Calculated properties

Within HSE06-D3(BJ)//r²SCAN+rVV10, the etch step (*O)SiF3 + HF(g) + H2O(g) → *OH + H2O(g) + SiF4(g) (HF breaking the last Si-O back bond, with H2O as the proton's relay; once the site has reacted with 1 HF) on amorphous SiO2 with 4.1 F per nm² (at the Si that starts bonded to F at 1.56, F at 1.57, F at 1.57 and O at 1.61 Å, whose 1.61 Å bond breaks, 1.45 nm² cell) (remark: one edge is a state of the slab's back; one patch of a glass that a learned potential made; one site of one small amorphous model; the surface is metastable, as it has a lower form) is found to have a calculated initial thin-slab band gap including surface states of 7.62 eV, a highest occupied level of the slab relative to the vacuum level before reaction of -9.85 eV, a lowest unoccupied level of the slab relative to the vacuum level before reaction of -2.23 eV, a calculated thin-slab E_gap incl. surface states after reaction and desorption of any volatile product of 7.54 eV, an E_HOMO of the reacted slab (E_vac = 0, any gas product removed) of -9.29 eV and a bottom of the slab's unoccupied states relative to vacuum at the end of the step, with any evolved gas removed of -1.75 eV.

The reaction N-Ta(NMe2)4* + N2H4 → N-Ta(NMe2)3(NHNH2)* + HNMe2 (co-reactant's ligand exchange; following N-H* + Ta(NMe2)5 → N-Ta(NMe2)4* + HNMe2; the grafted Ta is bonded to one NH of the surface) on β-Si3N4(0001) with 6.0 NH2 and 6.0 NH per nm² (1.50 nm² cell) was studied in HSE06-D3(BJ)//r²SCAN+rVV10, where its calculated band gap of the thin slab before the reaction step (surface states included) equals 4.13 eV, its highest occupied level of the slab relative to the vacuum level before the reaction equals -4.94 eV, its slab LUMO energy relative to vacuum before the reaction step equals -0.81 eV, its calculated band gap Eg of the thin slab with surface states at the transition-state geometry equals 3.78 eV, its calculated energy gap of the reacted thin slab including surface states once any gaseous product has left equals 3.89 eV and its post-reaction HOMO level of the slab relative to E_vac (any gaseous by-product removed) equals -4.61 eV.